crystal	symmetry	system	method	remark	result
InAlP (In content 63.1%)	F-43m, no. 216	random mixed crystal	r2SCAN+rVV10	-	mixing enthalpy 9.9 meV atom⁻¹; regular solution parameter Ω 0.085 eV per shared site; volumetric mass density 4.01 g/cm³; volume in excess of the Vegard's law prediction -0.4 %
Ba2Y0.75Tm0.25RuO6	Fm-3m, no. 225	random mixed crystal	r²SCAN	-	mixing enthalpy 0.2 meV atom⁻¹; regular solution parameter Ω 0.010 eV per shared site; net spin magnetisation without the 4f-electron contribution 0.00 μB/atom; volumetric mass density 6.66 g/cm³; volume in excess of the Vegard's law prediction -0.1 %
CuGa0.5B0.5S2	I-42d, no. 122	random mixed crystal	r²SCAN	-	mixing enthalpy 33.6 meV atom⁻¹; regular solution parameter Ω 0.538 eV per shared site; volumetric mass density 4.29 g/cm³; volume in excess of the Vegard's law prediction 0.1 %
Nb0.233Zr0.767C	Fm-3m, no. 225	random mixed crystal	r²SCAN	-	mixing enthalpy -11.8 meV atom⁻¹; regular solution parameter Ω -0.132 eV per shared site; volumetric mass density 6.83 g/cm³; volume in excess of the Vegard's law prediction -0.3 %
(Zn0.1Mg0.9)2PN3	Cmc21, no. 36	random mixed crystal	r²SCAN	-	mixing enthalpy 0.5 meV atom⁻¹; regular solution parameter Ω 0.017 eV per shared site; volumetric mass density 3.34 g/cm³; volume in excess of the Vegard's law prediction 0.0 %
In3.5Ga3.5Te10	R32, no. 155	random mixed crystal	r2SCAN+rVV10	-	mixing enthalpy 4.9 meV atom⁻¹; regular solution parameter Ω 0.048 eV per shared site; volumetric mass density 5.53 g/cm³; volume in excess of the Vegard's law prediction 0.4 %
Nb0.25Gd0.75B2	P6/mmm, no. 191	random mixed crystal	r²SCAN	-	mixing enthalpy -5.8 meV atom⁻¹; regular solution parameter Ω -0.093 eV per shared site; net spin magnetic moment per atom 1.80 μB/atom; volumetric mass density 7.83 g/cm³; volume in excess of the Vegard's law prediction -0.7 %
YTi0.125Al0.875O3	Pnma, no. 62	random mixed crystal	r2SCAN+U	-	mixing enthalpy 9.4 meV atom⁻¹; regular solution parameter Ω 0.430 eV per shared site; net spin magnetic moment per atom 0.03 μB/atom; volumetric mass density 5.33 g/cm³; volume in excess of the Vegard's law prediction 0.3 %
Zr0.743Po0.257O2	Fm-3m, no. 225	random mixed crystal	r²SCAN	The cell didn't keep the structure that is given, since its atoms lie 0.38 Å (rms) from their sites, so its values are those of a distorted form	mixing enthalpy 0.2 meV atom⁻¹; regular solution parameter Ω 0.004 eV per shared site; volumetric mass density 7.02 g/cm³; volume in excess of the Vegard's law prediction 4.3 %
NiTi0.5Mn0.5O3	R-3, no. 148	random mixed crystal	r2SCAN+U	-	mixing enthalpy 12.0 meV atom⁻¹; regular solution parameter Ω 0.241 eV per shared site; net spin magnetic moment per atom 0.10 μB/atom; volumetric mass density 5.36 g/cm³; volume in excess of the Vegard's law prediction 0.0 %
Ni2.25Fe0.75P	I-4, no. 82	random mixed crystal	r²SCAN	-	mixing enthalpy 22.5 meV atom⁻¹; regular solution parameter Ω 0.160 eV per shared site; net spin magnetic moment per atom 0.53 μB/atom; volumetric mass density 7.80 g/cm³; volume in excess of the Vegard's law prediction 0.9 %
Nb0.5Ta0.5Al3	I4/mmm, no. 139	random mixed crystal	r²SCAN	-	mixing enthalpy -0.8 meV atom⁻¹; regular solution parameter Ω -0.013 eV per shared site; volumetric mass density 5.76 g/cm³; volume in excess of the Vegard's law prediction 0.0 %
GdV0.5Cr0.5O3	Pnma, no. 62	random mixed crystal	r2SCAN+U	-	mixing enthalpy 2.6 meV atom⁻¹; regular solution parameter Ω 0.052 eV per shared site; net spin magnetic moment per atom 0.90 μB/atom; volumetric mass density 7.50 g/cm³; volume in excess of the Vegard's law prediction 0.0 %
YPd0.238Ni0.762Al	P-62m, no. 189	random mixed crystal	r²SCAN	-	mixing enthalpy 3.0 meV atom⁻¹; regular solution parameter Ω 0.050 eV per shared site; volumetric mass density 5.56 g/cm³; volume in excess of the Vegard's law prediction 0.1 %
(Y0.25Sc0.75)2O3	Ia-3, no. 206	random mixed crystal	r²SCAN	-	mixing enthalpy 24.4 meV atom⁻¹; regular solution parameter Ω 0.325 eV per shared site; volumetric mass density 4.21 g/cm³; volume in excess of the Vegard's law prediction 0.1 %
Si2.222Te0.778N4	P1, no. 1	random mixed crystal	r²SCAN	The cell didn't keep the structure that is given, since its atoms moved up to 2.0 Å from their sites and the atoms of one kind of site moved 0.86 Å together, so its values are those of a distorted form	mixing enthalpy 146.3 meV atom⁻¹; regular solution parameter Ω 1.778 eV per shared site; volumetric mass density 4.27 g/cm³; volume in excess of the Vegard's law prediction 1.2 %
Ni3Si0.25Sn0.75	Pm-3m, no. 221	random mixed crystal	r²SCAN	-	mixing enthalpy 19.9 meV atom⁻¹; regular solution parameter Ω 0.424 eV per shared site; volumetric mass density 9.40 g/cm³; volume in excess of the Vegard's law prediction 0.4 %
Mn0.222Pd0.778NiAs	P-62m, no. 189	random mixed crystal	r²SCAN	-	mixing enthalpy 4.2 meV atom⁻¹; regular solution parameter Ω 0.074 eV per shared site; volumetric mass density 9.23 g/cm³; volume in excess of the Vegard's law prediction -0.3 %
Sc3.75Zr1.25Sn3	P63/mcm, no. 193	random mixed crystal	r²SCAN	-	mixing enthalpy 13.3 meV atom⁻¹; regular solution parameter Ω 0.114 eV per shared site; volumetric mass density 5.72 g/cm³; volume in excess of the Vegard's law prediction -0.3 %
Zr0.5Lu0.5Ge2	Cmcm	random alloy	r²SCAN	-	mixing enthalpy -5.2 meV atom⁻¹; regular solution parameter Ω -0.062 eV per shared site; volumetric mass density 8.12 g/cm³; volume in excess of the Vegard's law prediction -0.6 %
Cu2Hg0.5Mn0.5GeS4	Pmn21, no. 31	random mixed crystal	r²SCAN	-	mixing enthalpy 1.7 meV atom⁻¹; regular solution parameter Ω 0.055 eV per shared site; net spin magnetic moment per atom 0.00 μB/atom; volumetric mass density 4.86 g/cm³; volume in excess of the Vegard's law prediction 0.0 %
Y0.75In0.25TaO4	P2/c, no. 13	random mixed crystal	r²SCAN	-	mixing enthalpy 15.6 meV atom⁻¹; regular solution parameter Ω 0.499 eV per shared site; volumetric mass density 7.60 g/cm³; volume in excess of the Vegard's law prediction 1.3 %
Ta0.5Ti1.5AlC	P63/mmc	random alloy	r²SCAN	-	mixing enthalpy -22.4 meV atom⁻¹; regular solution parameter Ω -0.239 eV per shared site; volumetric mass density 6.00 g/cm³; volume in excess of the Vegard's law prediction -0.2 %
Ta0.5Mo0.5	Im-3m, no. 229	random mixed crystal	r²SCAN	-	mixing enthalpy -121.3 meV atom⁻¹; regular solution parameter Ω -0.485 eV per shared site; volumetric mass density 13.77 g/cm³; volume in excess of the Vegard's law prediction -0.7 %
Mo(S0.628O0.372)2	R3m, no. 160	random mixed crystal	r2SCAN+rVV10	-	mixing enthalpy 57.1 meV atom⁻¹; regular solution parameter Ω 0.366 eV per shared site; volumetric mass density 5.01 g/cm³; volume in excess of the Vegard's law prediction 7.4 %
Sr3V1.5Mn0.5O7	I4/mmm	random alloy	r2SCAN+U	-	mixing enthalpy -12.8 meV atom⁻¹; regular solution parameter Ω -0.410 eV per shared site; volumetric mass density 5.27 g/cm³; volume in excess of the Vegard's law prediction 0.9 %
Ba(Fe0.75Ir0.25)2P2	I4/mmm, no. 139	random mixed crystal	r²SCAN	-	mixing enthalpy 12.7 meV atom⁻¹; regular solution parameter Ω 0.170 eV per shared site; volumetric mass density 6.54 g/cm³; volume in excess of the Vegard's law prediction -1.1 %
MgTi0.125Ge0.875O3	R-3, no. 148	random mixed crystal	r²SCAN	-	mixing enthalpy 6.1 meV atom⁻¹; regular solution parameter Ω 0.280 eV per shared site; volumetric mass density 4.82 g/cm³; volume in excess of the Vegard's law prediction 0.0 %
Co0.75Ni0.25Si	P213, no. 198	random mixed crystal	r²SCAN	-	mixing enthalpy -13.3 meV atom⁻¹; regular solution parameter Ω -0.142 eV per shared site; volumetric mass density 6.78 g/cm³; volume in excess of the Vegard's law prediction -0.3 %
Ba5Nb3.5Ta0.5O15	P-3m1, no. 164	random mixed crystal	r²SCAN	-	mixing enthalpy -0.2 meV atom⁻¹; regular solution parameter Ω -0.009 eV per shared site; volumetric mass density 6.45 g/cm³; volume in excess of the Vegard's law prediction 0.0 %
Si0.933Tc0.067C	F-43m, no. 216	random mixed crystal	r²SCAN	-	mixing enthalpy 74.5 meV atom⁻¹; regular solution parameter Ω 2.393 eV per shared site; net spin magnetic moment per atom 0.03 μB/atom; volumetric mass density 3.53 g/cm³; volume in excess of the Vegard's law prediction 0.6 %
Sr0.486Ba0.514O2	I4/mmm, no. 139	random mixed crystal	r²SCAN	-	mixing enthalpy 11.5 meV atom⁻¹; regular solution parameter Ω 0.138 eV per shared site; volumetric mass density 5.19 g/cm³; volume in excess of the Vegard's law prediction 1.6 %